First-principles data

SCAN run on ZrMg2Ga [I4/mmm] (remark: doubtful: it includes the strain energy of another functional's geometry) finished: E_form = -0.16 eV/atom
HSE run on GaSb [Fm-3m] (remark: doubtful: it includes the strain energy of another functional's geometry) finished: E_form = 0.06 eV/atom; vs experiment: GaSb (F-43m): formation enthalpy = -41.8 kJ/mol (298 K)
r²SCAN run on CaMgZn2Al2 [P-3m1] finished: density of states N(E) averaged over approximately EF ± 0.2 eV = 0.336 states/eV per atom
r²SCAN+D3(BJ) run on CF3I [Cmce] (remark: without LO-TO splitting) finished: highest optical phonon frequency at Γ = 1171 cm⁻¹
HSE run on β′-TaRu, (100)-plane biaxial strain: -0.5% finished: calculated band gap = 0.00 eV
r²SCAN run on HgBe2SeTe2 [C222] finished: volumetric mass density = 6.787 g/cc, average nearest-neighbor distance ⟨dNN⟩ = 2.514 Å, a-axis lattice constant = 3.959 Å, cell length b = 7.230 Å, length of lattice vector c = 9.451 Å, mean bond length between the Be site and its 4 nearest neighbours = 2.451 Å
PET-OMat-S (machine-learned potential) run on ordered In0.4Ga0.6P [Cm] finished: cell volume per atom = 23.0 Å³/atom
MS-PBEl run on MnCu4Al5 [P4/mmm], constrained to the MnCu4Zn5 lattice finished: density of states N(E) averaged over approximately EF ± 0.2 eV = 0.360 states/eV per atom, largest atomic spin magnetic moment = 2.452 μ_B
PET-OMat-S (machine-learned potential) run on W3Se4 [P63/m] finished: modulus of rigidity (Hill average) = 40.46 GPa, polycrystalline Young's modulus (Hill) = 100.9 GPa, c11 = 110.7 GPa, c12 = 28.37 GPa, c13 = 46.77 GPa, c33 = 141.9 GPa
r²SCAN run on LaAg5Te4 [C2/m] finished: cell volume per atom = 28.6 Å³/atom
r²SCAN+D3(BJ) run on V2Se [P4/nmm], +0.8% axial strain in the [001] direction finished: cell volume per atom = 15.6 Å³/atom
rev-vdW-DF2 run on VSn2S3Te2Se [Cm], constrained to the TaSn2S3Te2Se lattice finished: spin polarisation of the electronic states near the Fermi level = 52.26 %, largest atomic spin magnetic moment = 1.001 μ_B